We ran r²SCAN on the Al-F pair (Al$_{\mathrm{Si}}$–F$_{\mathrm{i}}$) in quartz (silica) (P3$_2$21, trigonal) (charge -1, C1 symmetry, atom: the defect's F, with 1 Si and 1 O as neighbours) and found that its Si–F–O bond angle is 53 °.